Calculated properties

Compound  System  Method  Result
isolated system of one neutral scandium atom and one neutral tungsten atom  lowest electronic state found  scalar-relativistic r²SCAN  ε_HOMO(R = 0.3 Å) -4.58 eV; ε_HOMO(R = 0.35 Å) -4.98 eV; ε_HOMO(R = 0.4 Å) -4.72 eV; ε_HOMO(R = 0.45 Å) -4.52 eV; ε_HOMO(R = 0.5 Å) -4.45 eV; ε_HOMO(R = 0.6 Å) -4.40 eV
isolated system of one neutral nitrogen atom and one neutral iron atom  lowest electronic state found  scalar-relativistic r²SCAN  ε_HOMO(R = 0.9 Å) -3.67 eV; ε_HOMO(R = 1 Å) -3.94 eV; ε_HOMO(R = 1.1 Å) -3.91 eV; ε_HOMO(R = 1.2 Å) -3.92 eV; ε_HOMO(R = 1.3 Å) -4.45 eV; ε_HOMO(R = 1.4 Å) -4.69 eV
an isolated pair of neutral K and Ru atoms  lowest electronic state found  scalar-relativistic r²SCAN  ε_HOMO(R = 1.2 Å) -4.92 eV; ε_HOMO(R = 1.3 Å) -4.72 eV; ε_HOMO(R = 1.4 Å) -4.66 eV; ε_HOMO(R = 1.5 Å) -4.39 eV; ε_HOMO(R = 1.6 Å) -4.03 eV; ε_HOMO(R = 1.8 Å) -3.40 eV
isolated system of one neutral bromine atom and one neutral mercury atom  lowest electronic state found  scalar-relativistic r²SCAN  ε_HOMO(R = 2.4 Å) -6.28 eV